[RPBE on r²SCAN geometries] platinum dialuminide in No. 225, vanadium diffusion via vacancies, on Al's site, paired with a vacancy of Al (remark: not checked against measurements; activation energies built on it missed their lab check): migration barrier (in all three dimensions) = 0.95 eV, top of the highest hop in which the guest moves (above the lowest guest-vacancy pair) = 0.87 eV